| compound | space group | system | theory | result |
|---|---|---|---|---|
| Cs3GaNb4W4O24 | P1 | - | r2SCAN+U | energy of formation -2.5 eV per atom |
| Ti2S3 | P63/mmc | (0001) surface | r2SCAN meta-GGA | surface energy 0.1 J/m² |